Calculated properties

DD-PBE0 on HSE06 geometries predicts that C on O's site next to Cl on O's site in monoclinic ZrO2 (P21/c) (charge -2, spin 1/2, on the O site with 4 Zr at a mean 2.21 Å and the O site with 3 Zr at a mean 2.09 Å, about C1 symmetry, nucleus: Zr with 6 O at 2.11 to 2.28 Å and 1 Cl at 2.41 Å, with the most spin) has a site spin magnetisation (Voronoi-cell integration) of 0.376 electrons.

LC-ωPBE gives a Si dangling bond bonded to two Si atoms and one Ge atom near the SiO2/strained Si0.5Ge0.5(001) interface, Si0.5Ge0.5 at the in-plane lattice constant of Si (0.8 Å into the Si0.5Ge0.5 from interface 2, total charge 0, reaction: Si• + HCl → Si-Cl + H) (remark: one path at one site in one model; a route with other bond changes is lower; the released atom ends up bonded, not free; not checked against measurements) an activation energy of the forward reaction of 0.82 eV and a reverse energy barrier of 1.77 eV.

DFT-HSE06 predicts that a Ga vacancy near the interface of HfO2 on GaN(0001) (0.9 Å into the GaN from interface 1, the Ga face, (0001), of GaN against HfO2, at a site bonded to 3 N + 1 O) (remark: one site in one model; the defect moves or rebonds away from this site; includes a wider rearrangement of the stack; not converged with the cell's size; this method missed its lab check) has an E(+1/-2) − EV, with EV of GaN of 1.90 eV, a CTL (+1/-2) depth below the GaN CBM of 1.31 eV, a (+1/-2) charge transition level above the VBM of amorphous HfO2 of 2.96 eV and an Ec − E(+1/-2), amorphous HfO2 of 2.59 eV.

harmonic transition-state theory on r2SCAN+rVV10//rev-vdW-DF2 gives the reaction SiHBr* → SiBr* + H* on Si-terminated Mo5Si3(110) (remark: the same calculation in rev-vdW-DF2 missed its lab check on barriers) a 200 °C forward rate constant, log10(k/s⁻¹) of 8.3, a 300 °C forward rate constant, log10(k/s⁻¹) of 9.1, a 400 °C forward rate constant, log10(k/s⁻¹) of 9.6 and a common logarithm of the rate constant of the back reaction in s⁻¹ per site, at 300 °C and unit coverages of 6.5.

DFT-HSE06 predicts that N on O's site next to Sr on Hf's site in HfZrO4 (Pc) (polar orthorhombic phase, Hf and Zr in alternate (001) planes, charge +2, spin 1/2, on the O site with 2 Hf and 1 Zr at a mean 2.11 Å, about C1 symmetry, nucleus: Zr with 7 O at 2.05 to 2.44 Å, 3.3 Å from the atom with the most spin) has a ⁹¹Zr nuclear quadrupole coupling constant (NQCC) of -58.6 MHz, a η_EFG of 0.47, a site spin magnetisation (Voronoi-cell integration) of 0.007 electrons, a s-orbital spin population in the atom's PAW sphere of 0.002 electrons, a PAW-sphere p spin population of the atom of 0.001 electrons and a d-projected spin magnetization within the atom's PAW sphere of 0.002 electrons.

LAK + defect scattering theory gives interstitial Cl next to a vacancy of Si in CaSi2 (R-3m) (vacancy on the 6c Si site whose nearest neighbor is Si at 2.38 Å) (remark: not checked against measurements) an orientationally averaged specific residual resistivity (dilute limit) of 147 μΩ cm per at.%.

DFT-r2SCAN predicts that Mg segregated at the Σ5 (310)[001] symmetric tilt grain boundary in fcc Ir (replacing Ir at the most compressed boundary site, coverage of one solute atom per 0.94 nm²) (remark: this method missed its lab check) has a ΔE_seg (bulk Ir substitutional reference, negative = exothermic segregation) of -0.04 eV.

r2SCAN with half a core hole predicts that an O atom (neighbours Ga at 1.82 Å (which has 4 O), Ga at 1.94 Å (4 O), Ga at 1.95 Å (4 O); 1.69 Å from the defect) at an O vacancy (charge +2; the missing O was bonded to 2 Ga and 1 Zn; nearest metals Ga at 1.9 Å, Ga at 2.1 Å, Zn at 2.5 Å, Ga at 3.4 Å and Ga at 3.5 Å) in Ga-Zn-O in the amorphous phase (Ga:Zn at. ratio 2:1) (smeared by 1 eV, energy axis anchored to the peak position measured for ZnO) (remark: not checked against measurements; a learned potential made the glass) has an O K-edge XAS peak cross-section (1st of 2 peaks) of 1.56 Mb and an O K-edge XANES peak height (absolute cross section, 2nd of 2 peaks) of 0.67 Mb.

RPBE//rev-vdW-DF2 predicts that H2(ad) on a Mo(110) slab preloaded with 2.3 acac ligands per nm² (1.75 nm² cell, acac: acetylacetonate) (remark: the same calculation in rev-vdW-DF2 missed its lab check on clean surfaces; it may split as it lands; the layer has a lower arrangement that the search missed; the clean surface's cell may differ in width) has a shift in adsorption energy vs. the clean surface (positive if weaker) of 0.14 eV.

DD-RSH-CAM predicts that Gd on Mo's site in 3R-MoS2 (R3m) (remark: a charge may not be stable; this method missed its lab check; 4f levels left out) has a (2-/3-) CTL above the VBM of 1.14 eV and a (2-/3-) CTL below the CBM of 0.18 eV.

DFT-r2SCAN predicts that a free-standing 1.03 nm diameter [2-1-10] nanowire of Ti (P63/mmc) (14 atoms per repeat) (remark: a lower magnetic state may have been missed; magnetic here, unlike the bulk, perhaps spuriously) has a highest atom-resolved magnetic moment of 1.18 Bohr magnetons, a lowest signed atom-resolved magnetic moment (positive along the largest moment) of -0.98 Bohr magnetons and a sum of local magnetic moments per 14-atom cell of 3.65 Bohr magnetons.

DFT-r2SCAN gives the B_i defect in c-BN (charge +1, D2d symmetry, atom: the defect's B, with 2 N and 1 B as neighbours) a maximum eigenvalue of the atom's 3×3 on-site Hessian block (all other atoms frozen) of 70.7 eV/Å², a middle eigenvalue of the on-site force-constant matrix with all other atoms held fixed of 48.0 eV/Å² and an on-site IFC (softest axis, other atoms fixed) of 15.8 eV/Å².

DFT-PBEsol predicts that cation-codoped polar orthorhombic Hf0.5Zr0.5O2 containing Mg (3.12% of cation sites) and Ta (6.25% of cation sites) (cell and ions relaxed to zero stress, single Zr15Hf14Ta2MgO64 SQS cell, single-domain state, 1 along the long axis, 3 along P measured from the fluorite phase) (remark: not checked against measurements) has an elastic tensor component C11 of 367 GPa, an elastic tensor component C22 of 381 GPa, an elastic tensor component C33 of 371 GPa, an elastic tensor component C23 of 125 GPa, an elastic tensor component C13 of 109 GPa and an elastic tensor component C12 of 143 GPa.

DFT-HSE06 predicts that the (Ca_Al–La_Al) defect complex in alpha-Al2O3 (charge 0, spin 1/2, about C1 symmetry, nucleus: Al with 6 O at 1.80 to 1.99 Å, 1.96 Å from the atom with the most spin) (remark: the isotropic part lacks core polarization) has a ²⁷Al principal hyperfine constant Aii (smallest in magnitude) of -14.4 MHz, a principal ²⁷Al hyperfine coupling of second-largest magnitude of -15.6 MHz and a largest-magnitude principal value of the ²⁷Al hyperfine tensor of -16.5 MHz.

G0W0@ωB97X-D3(BJ)//ωB97X-D3(BJ) predicts that gaseous CHBrI (name: bromoiodomethyl radical) (remark: not checked against measurements) has a BE of occupied level 1 (levels counted from the highest, degeneracies grouped) of 8.3 eV, a BE of occupied level 2 (levels counted from the highest, degeneracies grouped) of 10.2 eV, a BE of occupied level 3 (levels counted from the highest, degeneracies grouped) of 10.8 eV, a BE of occupied level 4 (levels counted from the highest, degeneracies grouped) of 11.0 eV, a BE of occupied level 5 (levels counted from the highest, degeneracies grouped) of 11.9 eV and a BE of occupied level 6 (levels counted from the highest, degeneracies grouped) of 13.0 eV.

r2SCAN+rVV10 gives the band of the bend of OH bonded to Al and In (mixed with the bend of OH bonded to Ga and In; the higher in wavenumber of 2 such; one mode per cell) at the reacting site after the step O-H* + O-AlCl2* → (O)2AlCl* + HCl (earlier: AlCl3 monomer binds at O-H and loses Cl as HCl) on amorphous InGaZnO4 with 6.9 OH per nm² (1.2 nm² cell) (remark: not checked against measurements; one small patch, and a learned potential made the glass; other bonds also changed, which the equation doesn't show; the product may have lower forms) an infrared intensity per cell for polarization perpendicular to the surface of 19 km/mol.

r2SCAN+rVV10 predicts that a surface Ni atom (bonded to 4 Si, and to Mg of the adsorbate; level with the adsorbate-free surface's top heavy atom) beside adsorbed MgCp2 (with a ligand detached from its metal) on bare, unpassivated NiSi(010) (space group No. 62, Pnma setting, b shortest) (surface coverage 0.89 nm⁻²) (remark: the thin slab distorts; the surface is metastable, as it has a lower form; partly dissociated, with a bond stretched by over 18%; at best metastable, as a reacted form is lower) has a minimum bond distance r_min(Ni–Si) of 2.21 angstrom, a Ni-Si bond length (max) of 2.35 angstrom and a d(Ni–Mg_ads) of 2.85 angstrom.

PBEsol on HSE06 geometries predicts that the (Si_Hf–W_Hf) defect complex in baddeleyite-type HfO2 (charge 0, spin 1, about C1 symmetry, nucleus: Si with 4 O at 1.65 to 1.72 Å, part of the defect, 3.65 Å from the atom with the most spin) has a site spin magnetisation (Voronoi-cell integration) of 0.011 electrons.

rev-vdW-DF2 gives subsurface interstitial P under the Pd(100) surface (1.6 P atoms/nm², most stable site 2.15 to 4.3 Å deep) (remark: this method missed its lab check on pure metals) an E_abs = E(host + P) − E(host) − [E(PH3, gas) − 3/2 E(H2, gas)] of -1.36 eV and a relative energy vs. surface P of 1.59 eV.

DFT-r2SCAN gives the (V_O–V_O) defect complex in rhombohedral LaAlO3 (R-3c) (charge +2, atom: O with 2 Al at 1.83 to 1.93 Å and 4 La at 2.60 to 2.84 Å, 2.6 Å from the defect) (remark: the vacancy's electrons may be shared out unevenly) a ground-state partial charge on oxygen from Bader analysis of -1.58 e and a change in O Bader charge relative to the perfect crystal of -0.03 e.

r2SCAN with semicore states gives an O atom (bonded to 2 In and 2 Zn at 1.92 to 2.21 Å) in In-Zn-O in the amorphous phase (In:Zn at. ratio 1:2) (defect-free quenched configuration #7) (remark: such values missed their lab check; a learned potential made the glass) a ¹⁷O NMR quadrupolar coupling parameter C_Q of -1.30 MHz.

rev-vdW-DF2//r2SCAN+rVV10 gives the etch step (*N)2(*NH)Si(NH2) + HF(g) + H2O(g) → (*N)2(*NH)SiF + H2O(g) + NH3(g) (HF replacing NH2, with H2O as the proton's relay) on non-crystalline Si3N4 with surface concentrations [NH2] = 4.3 nm⁻² and [NH] = 4.3 nm⁻² (at the silicon atom originally bound to nitrogen at 1.71, 1.71, 1.81 and 1.85 Å, with the 1.71 Å bond being cleaved, 1.16 nm² slab model) (remark: not checked against measurements; its edge-sharing tetrahedra may be unusually reactive; one patch of a glass that a learned potential made; one site of one small amorphous model; the surface is metastable, as it has a lower form) a relative energy of the separated products (separated reactants = 0) of -0.92 eV, an energy of the adsorbed products relative to the separated reactants of -1.88 eV and a desorption energy E_des of both gas-phase products of 0.96 eV.

r2SCAN on r2SCAN+rVV10 geometries predicts that a freestanding (101)-oriented tetragonal Hf0.5Zr0.5O2 (P42/nmc) thin film with a thickness of 6 cation layers (hkl in the 3.6 × 3.6 × 5.2 Å setting, alternating-plane Hf/Zr ordering, unpassivated, 1 Mg-substituted Hf sites and 1 O vacancy per 45 Å² cell, dopants in the second cation layer) (remark: the same calculation in r2SCAN+rVV10 missed its lab check; the doped film is only metastable; includes the doped film's leaving its phase with the dopants in the middle) has a Mg segregation energy relative to the central layer of the film, negative for favorable segregation of -0.071 eV per Mg.

PBE0-D3(BJ)//ωB97X-D3(BJ) predicts that the homogeneous gas-phase protolytic reaction between MoCl4 and HBr producing MoBrCl3 and HCl (remark: the same calculation in ωB97M-V missed its lab check on transition metals' reaction enthalpies) has a ΔH_rxn at 298 K of -8.2 kJ mol⁻¹.